DFT results

r²SCAN predicts that vacancy-trapped argon in Ru (elemental ruthenium) in P63/mmc, #194 (Ar next to 12 Ru) has an Ar vibrational energy ħω (lowest of three modes, frozen host lattice) of 16 meV, an Ar vibrational energy ħω (middle of three modes, frozen host lattice) of 18 meV and a highest of the three localised-mode energies of argon (frozen host) of 18 meV.
r²SCAN predicts that argon trapped by the titanium vacancy in TiSi2 (titanium disilicide) in Fddd, #70 (Ar next to 4 Ti and 10 Si, one Si atom moved from its own site to a site of Ti) has an Ar vibrational energy ħω (lowest of three modes, frozen host lattice) of 23 meV, an Ar vibrational energy ħω (middle of three modes, frozen host lattice) of 26 meV and a highest of the three localised-mode energies of argon (frozen host) of 27 meV.
r²SCAN predicts that argon trapped by the aluminum vacancy in TiAl (titanium monoaluminide) in P4/mmm, #123 (Ar next to 4 Ti and 4 Al) (remark: run without spin, though r2SCAN would give the crystal moments) has an Ar vibrational energy ħω (lowest of three modes, frozen host lattice) of 23 meV, an Ar vibrational energy ħω (middle of three modes, frozen host lattice) of 23 meV and a highest of the three localised-mode energies of argon (frozen host) of 23 meV.